First-principles data

hexagonal CeH3O3 [P6_3/m, no. 176]; LAK; largest atomic spin magnetic moment 1.000 μ_B
trigonal In3As2Sb [P3m1, no. 156]; PBE+D2 (remark: doubtful: it includes the strain energy of another functional's geometry); E_f 0.11 eV atom⁻¹